Simulation summary

formula; symmetry; method; remark; result
Ca2TiWO6; P21/c; r2SCAN meta-GGA; -; "largest atomic moment 0.51 μB; magnetisation 0.00 T; size of the spin polarisation at Fermi level 0.00 %; lead of parallel spins over the best other order -41 meV per magnetic atom"
Sr16Co7MnTe8O48; P-1, No. 2; r2SCAN+U; the magnetic order is undecided; "largest atomic moment 4.17 μB; magnetisation 0.02 T; lead of parallel spins over the best other order -16 meV per magnetic atom"
FePt7N16; R-3; r2SCAN meta-GGA; -; "largest atomic moment 1.98 μB; magnetisation 0.00 T; lead of parallel spins over the best other order -12 meV per magnetic atom"
Li4Ni3V2Sb3O16; Cm, No. 8; r2SCAN+U; the magnetic order is undecided; "largest atomic moment 1.68 μB; magnetisation 0.19 T; lead of parallel spins over the best other order -23 meV per magnetic atom"
titanium germanide Ti2Ge; I4/mmm, No. 139; r2SCAN meta-GGA; -; "largest atomic moment 0.59 μB; magnetisation 0.00 T; size of the spin polarisation at Fermi level 0.00 %; lead of parallel spins over the best other order -10 meV per magnetic atom"
Ba4CaCuSi8B4O28; Fmm2; PBE0; the magnetic order is undecided; "largest atomic moment 0.78 μB; magnetisation 0.02 T"
NaPr2MnTi2O9; P1, No. 1; r2SCAN+U; 4f moments left out; "largest atomic moment 3.31 μB; magnetisation 0.00 T; lead of parallel spins over the best other order -4 meV per magnetic atom"
Mo-Cr compound MoCr7; R-3m, No. 166; r2SCAN meta-GGA; -; "largest atomic moment 2.50 μB; magnetisation 0.00 T; size of the spin polarisation at Fermi level 0.00 %; lead of parallel spins over the best other order -257 meV per magnetic atom"
barium manganese ruthenium oxide Ba2MnRuO6; C2/m, No. 12; r2SCAN meta-GGA; -; "largest atomic moment 3.12 μB; magnetisation 0.00 T; lead of parallel spins over the best other order -60 meV per magnetic atom"
zirconium iron silicide Zr3Fe2Si3; Cmcm, No. 63; r2SCAN meta-GGA; the magnetic order is undecided; "largest atomic moment 2.22 μB; magnetisation 0.38 T; size of the spin polarisation at Fermi level 2 %; lead of parallel spins over the best other order -2 meV per magnetic atom"
La2N; R-3m; r2SCAN+D4; -; "largest atomic moment 0.13 μB; magnetisation 0.13 T; size of the spin polarisation at Fermi level 9 %"
Sr-Ni compound SrNi3; P6_3/mmc, No. 194; r2SCAN meta-GGA; the magnetic order is undecided; "largest atomic moment 0.45 μB; magnetisation 0.00 T; size of the spin polarisation at Fermi level 0.00 %; lead of parallel spins over the best other order 0.0 meV per magnetic atom"
zirconium titanium carbide Zr2Ti2C3; R-3m, No. 166; r2SCAN meta-GGA; the magnetic order is undecided; "largest atomic moment 0.17 μB; magnetisation 0.00 T; size of the spin polarisation at Fermi level 0.00 %; lead of parallel spins over the best other order -2 meV per magnetic atom"
IrSi7O16; C2, No. 5; r2SCAN0; the magnetic order is undecided; "largest atomic moment 1.33 μB; magnetisation 0.10 T; lead of parallel spins over the best other order 0.0 meV per magnetic atom"
Fe2MoAl; Fm-3m; r2SCAN meta-GGA; -; "largest atomic moment 2.23 μB; magnetisation 0.00 T; size of the spin polarisation at Fermi level 0.00 %; lead of parallel spins over the best other order -266 meV per magnetic atom"
Sc4N; C2/c; r2SCAN+rVV10; -; "largest atomic moment 0.18 μB; magnetisation 0.00 T; size of the spin polarisation at Fermi level 0.00 %; lead of parallel spins over the best other order -5 meV per magnetic atom"